Calculated properties

We ran transition-state theory on r2SCAN+rVV10 on the reaction O-H* + Ru(EtCp)2 → O-Ru(EtCp)* + EtCpH (Ru(EtCp)2 = bis(ethylcyclopentadienyl)ruthenium) at a full inhibitor layer of benzotriazole (bound by benzotriazole + OH* → C6H4N3* + H2O; 2.1 per nm²), less one molecule per cell, on OH-terminated amorphous SiO2 (4.1 OH nm⁻²) (1.45 nm² supercell, gas pressure 10 Pa) (remark: not checked against measurements; one patch of a glass that a learned potential made; the reference layer relaxed to a lower form; the slab has a lower form; with estimated vibrations) and found that its log10 of the desorption rate constant of the gaseous product in s⁻¹ at 250 °C is 2.1 and its log10 of the forward rate per site in s⁻¹ at 250 °C, ignoring the reverse reaction is -8.8.

We ran rev-vdW-DF2 on Si-doped Nb(110) (one substitutional Si in the topmost layer) (remark: this method missed its lab check on pure metals) and found that its formation energy of substitutional Si on the Nb site (referenced to the elemental solids) is -1.32 eV and its segregation energy relative to the equivalent site 4.6 Å below the surface (negative if this site is favored) is -0.22 eV.